* Sr₆Pb₂NF (#123): r2SCAN+rVV10 (remark: without spin-orbit coupling) calculated band gap 0.18 eV
* Al₄Si₄C₇ (#166): DD-r2SCANH calculated band gap 1.96 eV
* Ba₄Mo₃TcO₁₂ (#229): DFT-r2SCAN calculated band gap 0.00 eV
* Ba₂SnO₃ (#14): r2SCAN+rVV10 calculated band gap 2.62 eV
* L21 Ru₂FeSn: DFT-r2SCAN calculated band gap 0.00 eV
* zinc-blende beryllium selenide (#216): DFT-HSE06 calculated band gap 3.49 eV [observed: band gap 4.2 eV]
* inverse Heusler Mn₂RuGa: DFT-r2SCAN calculated band gap 0.00 eV
* trigonal dititanium carbide (#166): DFT-r2SCAN calculated band gap 0.00 eV
* GaNbSbO₅ (#55): r2SCAN+rVV10 calculated band gap 0.98 eV
* Au₃SeF (#1): r2SCAN+rVV10 calculated band gap 0.00 eV
* cesium metaphosphate (#14): r2SCAN0 calculated band gap 8.31 eV
* YCoZn₄ (#160): DFT-r2SCAN calculated band gap 0.00 eV